With HSE06 on r²SCAN geometries, we obtain for a Zn atom (bonded to 4 O at 1.92 to 2.01 Å) in amorphous InGaZnO4 of low density (4.75 g/cm³) (defect-free, quenched sample 1) (remark: such values missed their lab check; a learned potential made the glass) a quadrupole coupling C_Q of ⁶⁷Zn of 19.1 MHz.